PBEsol on HSE06 geometries predicts that an aluminum–yttrium defect pair (Al_Zr–Y_Zr) in baddeleyite (ZrO2) (charge -1, spin 1/2, about C1 symmetry, nucleus: Zr with 7 O at 2.08 to 2.22 Å, 3.2 Å from the atom with the most spin) (remark: this charge is never the stable one) has a ⁹¹Zr quadrupole coupling constant CQ of -22.1 MHz and an integrated spin magnetization in the atom's Voronoi volume of -0.004 electrons.
r2SCAN on HSE06 geometries gives a lanthanum–magnesium defect pair (La_Hf–Mg_Hf) in ordered Hf0.5Zr0.5O2 (space group Pc) (polar orthorhombic phase, Hf and Zr in alternate (001) planes, charge 0, spin 1/2, about C1 symmetry, nucleus: Zr with 7 O at 2.04 to 2.30 Å, 2.1 Å from the atom with the most spin) (remark: a lower, rearranged state exists) a ⁹¹Zr quadrupole coupling constant CQ of -50.9 MHz and an integrated spin magnetization in the atom's Voronoi volume of -0.008 electrons.